As measured, K2Si4O9 (amorphous) has a shear modulus of 19.35 GPa and a Young's modulus of 48 GPa. Within r2SCAN+rVV10, wadeite-type potassium tetrasilicate is found to have a shear modulus μ of 64 GPa and a tensile modulus of 160 GPa.